Simulation summary

compound  case  theory  remark  result
gas-phase dissociative ionization e⁻ + RhMeF → RhMe + F⁺ + 2 e⁻  -  r²SCAN-D4//ωB97X-D3(BJ)  not checked against measurements; a ground state's spin is unsure  thermochemical threshold energy at 0 K 21.51 eV
gas-phase dissociative ionization e⁻ + NHtBu → tBu + NH⁺ + 2 e⁻  parent molecule: tert-butylaminyl radical  r²SCAN-D4//ωB97X-D3(BJ)  not checked against measurements; a ground state's spin is unsure  thermochemical threshold energy at 0 K 16.74 eV
amorphous In-Ga-Zn oxide (In:Ga:Zn = 2:1:1)  O atom (bonded to 2 In, 1 Ga and 1 Zn at 1.87 to 2.24 Å), defect-free, quenched sample 7  r2SCAN  such values missed their lab check; a learned potential made the glass  quadrupole coupling C_Q of ¹⁷O -2.68 MHz; field-gradient asymmetry η 0.89
an isolated pair of neutral S and As atoms  lowest electronic state found, spin-unrestricted  scalar-relativistic r²SCAN  -  expectation value of S² (0.5 Å apart) 3.76; expectation value of S² (0.6 Å apart) 3.75; expectation value of S² (0.7 Å apart) 0.77; expectation value of S² (0.8 Å apart) 0.76; expectation value of S² (0.9 Å apart) 0.76; expectation value of S² (1 Å apart) 0.76